Calculated properties

HSE06+SOC predicts that electrons in Cu2MgSnSe4 (I-42m) has a peak thermoelectric power factor per relaxation time at 300 K of 1.9 ×10¹⁰ W/(m K² s), a peak thermoelectric power factor per relaxation time at 600 K of 7.7 ×10¹⁰ W/(m K² s) and a peak thermoelectric power factor per relaxation time at 900 K of 16 ×10¹⁰ W/(m K² s). r2SCAN+SOC gives electrons in the conduction band of BaZn₂Sb₂ (Pnma) (remark: The undoped crystal's own electrons and holes change the coefficient by 10 μV/K or more up to 10¹⁹ per cm³ at 300 K, up to 10²⁰ at 600 K and up to 10²⁰ at 900 K, and the second set's often at heavier doping and lower temperature too. Those values hang on the overlap, and on giving electrons and holes the same relaxation time. r2SCAN can close a real gap. HSE06 gives these bands a gap of 0.05 eV) a (S²σ/τ)_max at T = 300 K subject to abs(S) ≥ 100 μV/K of 3.6 ×10¹⁰ W/(m K² s), a (S²σ/τ)_max at T = 600 K subject to abs(S) ≥ 100 μV/K of 13 ×10¹⁰ W/(m K² s) and a (S²σ/τ)_max at T = 900 K subject to abs(S) ≥ 100 μV/K of 24 ×10¹⁰ W/(m K² s). HSE06+SOC gives electrons in the conduction band of SrZrSi₃O₉ (P6̄c2) a peak thermoelectric power factor per relaxation time at 300 K of 6.0 ×10¹⁰ W/(m K² s), a peak thermoelectric power factor per relaxation time at 600 K of 14 ×10¹⁰ W/(m K² s) and a peak thermoelectric power factor per relaxation time at 900 K of 19 ×10¹⁰ W/(m K² s). r2SCAN+SOC gives electrons in the conduction band of Ca₂Ga₂Se₂S₃ (P3̄m1) a peak thermoelectric power factor per relaxation time at 300 K of 2.4 ×10¹⁰ W/(m K² s), a peak thermoelectric power factor per relaxation time at 600 K of 5.9 ×10¹⁰ W/(m K² s) and a peak thermoelectric power factor per relaxation time at 900 K of 9.2 ×10¹⁰ W/(m K² s). r2SCAN+SOC predicts that electrons in the conduction band of Ba₂SrCaTe₄ (P2/m) has a peak thermoelectric power factor per relaxation time at 300 K of 10 ×10¹⁰ W/(m K² s), a peak thermoelectric power factor per relaxation time at 600 K of 28 ×10¹⁰ W/(m K² s) and a peak thermoelectric power factor per relaxation time at 900 K of 52 ×10¹⁰ W/(m K² s). r2SCAN+SOC predicts that holes in CaH₂P₂O₇ (C2/c) (remark: The holes are so heavy that they may hop rather than move in bands, which the calculation assumes) has a peak thermoelectric power factor per relaxation time at 300 K of 14 ×10¹⁰ W/(m K² s), a peak thermoelectric power factor per relaxation time at 600 K of 17 ×10¹⁰ W/(m K² s) and a peak thermoelectric power factor per relaxation time at 900 K of 16 ×10¹⁰ W/(m K² s). HSE06+SOC gives electrons in the conduction band of Ge₂SeS₃ (Cm) a peak thermoelectric power factor per relaxation time at 300 K of 3.9 ×10¹⁰ W/(m K² s), a peak thermoelectric power factor per relaxation time at 600 K of 13 ×10¹⁰ W/(m K² s) and a peak thermoelectric power factor per relaxation time at 900 K of 25 ×10¹⁰ W/(m K² s). HSE06+SOC gives holes in BaSrMgAsP (Cmc21) a peak thermoelectric power factor per relaxation time at 300 K of 6.7 ×10¹⁰ W/(m K² s), a peak thermoelectric power factor per relaxation time at 600 K of 21 ×10¹⁰ W/(m K² s) and a peak thermoelectric power factor per relaxation time at 900 K of 33 ×10¹⁰ W/(m K² s). HSE06+SOC predicts that electrons in alpha-RuP4 (P21/c) has a peak thermoelectric power factor per relaxation time at 300 K of 30 ×10¹⁰ W/(m K² s), a peak thermoelectric power factor per relaxation time at 600 K of 63 ×10¹⁰ W/(m K² s) and a peak thermoelectric power factor per relaxation time at 900 K of 84 ×10¹⁰ W/(m K² s). HSE06+SOC predicts that holes in CaAlO(BO₃) (Ccc2) (remark: The holes are so heavy that they may hop rather than move in bands, which the calculation assumes) has a peak thermoelectric power factor per relaxation time at 300 K of 4.0 ×10¹⁰ W/(m K² s), a peak thermoelectric power factor per relaxation time at 600 K of 6.2 ×10¹⁰ W/(m K² s) and a peak thermoelectric power factor per relaxation time at 900 K of 7.1 ×10¹⁰ W/(m K² s). HSE06+SOC predicts that electrons in Ca4GeP4 (P42/nmc) has a peak thermoelectric power factor per relaxation time at 300 K of 3.1 ×10¹⁰ W/(m K² s), a peak thermoelectric power factor per relaxation time at 600 K of 8.4 ×10¹⁰ W/(m K² s) and a peak thermoelectric power factor per relaxation time at 900 K of 15 ×10¹⁰ W/(m K² s). HSE06+SOC gives electrons in magnesite (MgCO3) (R-3c) a peak thermoelectric power factor per relaxation time at 300 K of 8.2 ×10¹⁰ W/(m K² s), a peak thermoelectric power factor per relaxation time at 600 K of 21 ×10¹⁰ W/(m K² s) and a peak thermoelectric power factor per relaxation time at 900 K of 33 ×10¹⁰ W/(m K² s). r2SCAN+SOC predicts that holes in Tl₂CO₃ (C2/m) has a peak thermoelectric power factor per relaxation time at 300 K of 18 ×10¹⁰ W/(m K² s), a peak thermoelectric power factor per relaxation time at 600 K of 33 ×10¹⁰ W/(m K² s) and a peak thermoelectric power factor per relaxation time at 900 K of 42 ×10¹⁰ W/(m K² s). HSE06+SOC predicts that electrons in the conduction band of K₂ZnBr₄ (P2₁/m) has a peak thermoelectric power factor per relaxation time at 300 K of 2.5 ×10¹⁰ W/(m K² s), a peak thermoelectric power factor per relaxation time at 600 K of 6.9 ×10¹⁰ W/(m K² s) and a peak thermoelectric power factor per relaxation time at 900 K of 12 ×10¹⁰ W/(m K² s). r2SCAN+SOC predicts that electrons in the conduction band of CdZnS₂ (Pna2₁) has a peak thermoelectric power factor per relaxation time at 300 K of 1.7 ×10¹⁰ W/(m K² s), a peak thermoelectric power factor per relaxation time at 600 K of 4.7 ×10¹⁰ W/(m K² s) and a peak thermoelectric power factor per relaxation time at 900 K of 8.4 ×10¹⁰ W/(m K² s). r2SCAN+SOC gives holes in TaMoN (P4/nmm) (remark: The undoped crystal's own electrons and holes change the coefficient by 10 μV/K or more up to 10²¹ per cm³ at 300 K, up to 10²¹ at 600 K and up to 10²¹ at 900 K, and the second set's often at heavier doping and lower temperature too. Those values hang on the overlap, and on giving electrons and holes the same relaxation time. r2SCAN can close a real gap. HSE06 gives these bands no gap) a peak thermoelectric power factor per relaxation time at 300 K of 0.13 ×10¹⁰ W/(m K² s), a peak thermoelectric power factor per relaxation time at 600 K of 1.1 ×10¹⁰ W/(m K² s) and a peak thermoelectric power factor per relaxation time at 900 K of 2.6 ×10¹⁰ W/(m K² s).